Within transition-state theory on rev-vdW-DF2//r2SCAN+rVV10, the etch step *Ga + *OH + HF(g) + H2O(g) → *Ga-F + H2O(g) + H2O(g) (HF turning OH into H2O, with H2O as the proton's relay) on GaN(10-10), with one OH on each top Ga and one H on each top N (0.99 nm² cell) (remark: not checked against measurements; the products lie above the transition state) is found to have a common logarithm of the rate coefficient in s⁻¹ for crossing the barrier from the adsorbed state at 25 °C of 9.2, a common logarithm of the rate coefficient in s⁻¹ for crossing the barrier from the adsorbed state at 250 °C of 10.5 and a common logarithm of the rate coefficient in s⁻¹ for crossing the barrier from the adsorbed state at 600 °C of 11.1. Within harmonic transition-state theory on r2SCAN+rVV10//rev-vdW-DF2, the step from cyclo[C(C(CH)(CH3))CHCHC(CH3)(O)CHCH]* and O* (initial state) to cyclo[C(C(CH)(CH3))CCHC(CH3)(O)CHCH]* and OH* (final state) on the Ru(10-11) facet (remark: the same calculation in rev-vdW-DF2 missed its lab check on barriers) is found to have a log10 of the forward rate constant in s⁻¹ at 200 °C, per site at unit coverages of -3.2, a log10 of the forward rate constant in s⁻¹ at 300 °C, per site at unit coverages of -0.4, a log10 of the forward rate constant in s⁻¹ at 400 °C, per site at unit coverages of 1.6 and a log10 of the reverse rate constant in s⁻¹ at 300 °C, per site at unit coverages of 0.6. the gas-phase reaction MoCl5 + B(OH)(OSiH3)2 → Mo(OB(OSiH3)2)Cl4 + HCl (second reactant: a molecular model of boron's hydroxyl; surface modeled: silica) was studied in transition-state theory with Eckart tunneling on r2SCAN-D4//ωB97X-D3(BJ) (remark: not checked against measurements), where its log10 of the bimolecular rate constant in cm³/(molecule·s) at 100 °C (high-pressure limit) equals -18.2, its log10 of the bimolecular rate constant in cm³/(molecule·s) at 200 °C (high-pressure limit) equals -17.8, its log10 of the bimolecular rate constant in cm³/(molecule·s) at 300 °C (high-pressure limit) equals -17.5 and its log10 of the bimolecular rate constant in cm³/(molecule·s) at 400 °C (high-pressure limit) equals -17.2. Within r2SCAN+rVV10, an anatase cell of 16 TiO2 units in which gallium replaces 1 of the titanium atoms and chlorine replaces 1 of the oxygen atoms (stress-free P1 structure, lowest-energy arrangement identified, parent anatase axes, a ≤ b) (remark: not checked against measurements; includes local shifts around the defects) is found to have a mean polar off-centring of titanium along the a axis of 0.024 Å, an average polar displacement of Ti along b of 0.031 Å and an average polar displacement of Ti along c of 0.021 Å. Within RPBE//rev-vdW-DF2, the bond scission of adsorbed AlH(CH3)2Cl that gives AlH(CH3)Cl* and CH3* on the Al-terminated (110) surface of Al3Ti (remark: this method puts whole depositions too far uphill) is found to have a reaction energy with each species adsorbed separately of -0.29 eV. Within CCSD(T)//PBE0-D3(BJ), the gas-phase reaction SiHMe(OEt)2 + H2O → SiMe(OH)(OEt)2 + H2 (remark: not checked against measurements; the barrier from the reactants' complex may be much higher) is found to have an apparent enthalpy barrier of the single step at 298 K, relative to infinitely separated reactants of 137.3 kJ/mol. Within LAK on r2SCAN geometries, a Ga atom (bonded to 4 O; to 5 O without the defect; 3.81 Å from the defect) at an O vacancy holding one H (charge +1; as H on metal; the missing O was bonded to 2 In and 1 Ga; nearest metals Ga at 1.9 Å, In at 2.0 Å, In at 2.4 Å, Ga at 3.3 Å and Zn at 3.4 Å) in a-InGaZnO4 (cooling rate 3 K/ps) (remark: such values missed their lab check; a learned potential made the glass) is found to have a ⁷¹Ga NMR quadrupolar coupling parameter C_Q of 18.9 MHz. Within optB88-vdW//rev-vdW-DF2, the reaction MoCpN* → Mo(Cp)* + N* on Mo(111) (remark: this method puts whole depositions too far uphill) is found to have a reaction energy with each species adsorbed separately of -0.36 eV.